Calculated properties

At the PBEsol + non-self-consistent spin-orbit coupling on rescaled r2SCAN geometries level, a free-standing (01-11) nanofilm (thickness 0.47 nm) of trigonal Ta2N in P-3m1, No. 164 (atomic layers: 6, termination: Ta on N (both faces), unrelaxed first interlayer spacing: 0.18 Å, temperature: 300 K, current direction: [11-2-3]) (remark: not checked against measurements; very sensitive to the Fermi level) shows a width-normalized ballistic conductance of 3.13 G₀/nm, an area-specific ballistic conductance G_bal/A of 0.521 ×10¹⁵ S/m², a specific ballistic conductance (G/A) divided by its bulk value of 0.648 and a (σ/τ)/(σ/τ)_bulk at equal constant τ of 0.296. At the r2SCAN+rVV10 level, GaEt3 adsorbed on fluorinated β-Ga2O3(010), with 2.9 terminal F and 8.7 bridging F per nm² (coverage 0.73 per nm², intact) (remark: the surface is metastable, as it has a lower form; at best metastable, as a reacted form is lower in r2SCAN+rVV10) shows a closest bonding distance of adsorbate Ga to surface F of 2.11 Å, a largest adsorption-induced change in Ga-C bond length of 0.044 Å, a largest adsorption-induced change in C-H bond length of 0.028 Å and a largest change in C–C bond distance upon adsorption of -0.010 Å. At the harmonic transition-state theory on RPBE//rev-vdW-DF2 level, SiH3CH3* dissociation into SiH2CH3* and H* on the Si-terminated (112) surface of tetragonal MoSi2 with 5.6 preadsorbed I atoms per nm² (cell cross-section 1.24 nm^2) (remark: the surface itself rearranges; the barrier may be far too high, as the path may not begin at the reactant's lowest pose; the layer rearranges into a higher form than its reference, and a lower one may exist; the search may have missed a lower arrangement of the layer; the reactant is unbound in this method, so this means little) shows a log10 k_f(200 °C) in s⁻¹ of -6.7, a log10 k_f(300 °C) in s⁻¹ of -3.4 and a log10 k_f(400 °C) in s⁻¹ of -1.1. At the HSE06 ΔSCF on r2SCAN+rVV10 geometries level, a surface Ti atom (bonded to 5 O and H; 1.7 Å below the adsorbate-free surface's top heavy atom) beside intact adsorbed trisilylamine on hydroxyl-covered anatase TiO2(001) with a terminal OH density of 4.7 × 10¹⁴ cm⁻² (adsorbate coverage of 0.78 per nm²) (remark: its lab check passed, but had no case like this; the real surface's full reconstruction is left out; less sure for a transition metal in a compound) shows an E_B(Ti 2p3/2) − E_B(substrate Ti 2p3/2) of -0.14 eV. At the ωB97M-V/SMD//B3LYP-D4 level, the formation of H2SO4 and SiH2(OH)(OSbH2) from S(O)2(OH)(OOH) and SiH2(OH)(SbH2) in aqueous solution (pure water as a continuum only, non-dissociated solutes at 1 mol/L) (remark: checked against only a few measurements) shows a G(products) − G(reactants) at 25 °C of -446.5 kJ mol⁻¹ and a ΔE_rxn (electronic) of -450.8 kJ mol⁻¹. According to r2SCAN+rVV10//rev-vdW-DF2, the reaction Si2H6* → 2 SiH3* on Mo(321) precovered with 6.3 Br per nm² (1.11 nm² cell) (remark: not checked against measurements; an adsorbed state may be short-lived; it may split as it lands; the layer rearranges into a higher form than its reference, and a lower one may exist) has an energy change of the surface reaction, each species adsorbed on its own of -2.38 eV. At the r2SCAN+rVV10 level, a near-interfacial N-centered dangling bond (back-bond atoms: 2 Si) in a nitrided-SiO2-on-Si(110) structure (0.3 Å into the amorphous SiO2 from interface 2, total charge 0, reaction: N-H + H′2 → N-H′ + HH′) (remark: one path at one site in one model; the same calculation in HSE06 missed its lab check) shows an E_TS − E_IS of 3.23 eV, a reverse barrier of 3.23 eV and an energy of the final state relative to the initial state of 0.00 eV. At the harmonic transition-state theory on optB88-vdW//rev-vdW-DF2 level, Al(CH3)Cl* → Al(CH3)* + Cl* on Al/Cu-terminated η2-CuAl(001) (axes b < c < a) (remark: the same calculation in rev-vdW-DF2 missed its lab check on barriers) shows a log10 k_f(200 °C) in s⁻¹ of 7.2, a log10 k_f(300 °C) in s⁻¹ of 8.2, a log10 k_f(400 °C) in s⁻¹ of 8.9 and a log10 of the site-normalized backward rate constant in s⁻¹ at unit coverages, 300 °C of 7.9. At the hybrid DFT (HSE06) level, substitutional sulfur on the oxygen site in ordered Hf0.5Zr0.5O2 in Pc, No. 7 (O site, CN = 2 Hf + 1 Zr, ⟨d⟩ = 2.11 Å, M = 0 μB (q = +4) and 1 μB (q = +3), metastable geometry for q = +4) (remark: it has rearranged away from the named sites; one charge is never the lowest (negative U)) shows an ε(+4/+3) − E_v of 1.91 eV and an E_c − ε(+4/+3) of 3.71 eV. At the DD-PBE0 on HSE06 geometries level, the silicon–tantalum complex (Si_Hf–Ta_Hf) in monoclinic HfO2 (charge 0, spin 1/2, about C1 symmetry, nucleus: O with 1 Ta at 2.04 Å and 2 Hf at 2.10 to 2.14 Å, 2.77 Å from the atom with the most spin) shows an a_iso(¹⁷O) of -41.2 MHz, an electron–nuclear dipolar coupling constant T for ¹⁷O (A∥ = A_iso + 2T) of -3.46 MHz, a nuclear quadrupole coupling constant of ¹⁷O of -1.68 MHz and a site spin magnetisation (Voronoi-cell integration) of 0.046 electrons. According to DFT (r2SCAN), a Ga atom (with a share of the trapped electrons; neighbours O at 1.85, 1.90 and 1.92 Å; nearest metal Ga at 2.45 Å; 1.62 Å from the defect) at an O vacancy with one H 2.1 Å away (charge -1; as H on metal; the missing O was bonded to 3 Ga; the metals nearest to the vacant site are Ga at 1.5 Å, Ga at 1.6 Å, Ga at 2.1 Å, Ga at 3.2 Å and Zn at 3.3 Å) in amorphous Ga-Zn mixed oxide with a molar Ga-to-Zn ratio of 5:1 (remark: a learned potential made the glass; metals trap two of the electrons) has a change in s-orbital occupation in the atomic sphere relative to the same atom in the defect-free structure of 0.10. At the DFT (r2SCAN) level, W-for-Ni substitution in amorphous Ni55W45 (averaged over sites) (remark: this method missed its lab check; a learned potential made the glass; only 1 site gave a value; sites were chosen for an easy hop of the host's atom) shows a vacancy-hop activation energy relative to Ni self-diffusion (migration barrier difference minus binding energy) of -0.23 eV. According to PBE0-D3(BJ)/SMD//B3LYP-D4 with no outer waters, the aqueous equilibrium [Cu(CN)(H2O)3] + CN⁻ ⇌ [Cu(CN)2(H2O)]⁻ + 2 H2O (ligand, in any protonation state: cyanide) (remark: the same calculation in ωB97M-V/SMD missed its lab check; the method's mean absolute error on like measurements is 10.0 log units) has a log10 of the complex formation constant at 25 °C of 17.5. According to transition-state theory on PBEsol, a lone Ta atom adsorbed on Ti(0001) with both in-plane lattice constants expanded by 3% (remark: not checked against measurements; functionals disagree on its spin; the prefactor is assumed, and may be tenfold off; only a scale, as the barrier is under 3 kT) has a rate constant k_hop(100 °C) per path, easiest direction of 5.9e+11 s⁻¹, a rate constant k_hop(250 °C) per path, easiest direction of 1.7e+12 s⁻¹ and a rate constant k_hop(400 °C) per path, easiest direction of 3.4e+12 s⁻¹. According to hybrid DFT (HSE06), vanadium (V, which isn't a vacancy) on Si's site next to a vacancy of C in 4H-SiC in P63mc (4H polytype, charge +2, spin 1/2, on the hexagonal site of C and the quasi-cubic site of Si, about Cs symmetry, nucleus: Si with 4 C at 1.88 to 1.90 Å, 3.23 Å from the atom with the most spin, mean of 2 alike) (remark: the isotropic part lacks core polarization) has an isotropic ²⁹Si hyperfine parameter A_iso of -11.8 MHz and an anisotropic ²⁹Si hyperfine constant b (A∥ = a + 2b) of -0.88 MHz. According to HSE06 on r2SCAN geometries, an O atom (neighbours Ga at 1.87 Å (which has 4 O), Zn at 1.91 Å (4 O), Zn at 2.02 Å (5 O); 2.56 Å from the defect) at an O vacancy with one H 2.5 Å away (charge -1; as H on metal; the missing O was bonded to 1 Ga and 3 Zn; the metals nearest to the vacant site are Ga at 1.6 Å, Zn at 1.6 Å, Zn at 1.7 Å, Zn at 2.5 Å and Ga at 3.2 Å) in amorphous Ga-Zn oxide (Ga:Zn = 1:5) (remark: such values missed their lab check; a learned potential made the glass; metals trap two of the electrons, and in HSE06 such forms are almost never as stable as charge +1) has a C_Q (e²qQ/h) of ¹⁷O of 5.62 MHz and an asymmetry parameter of the nuclear quadrupole interaction of 0.57.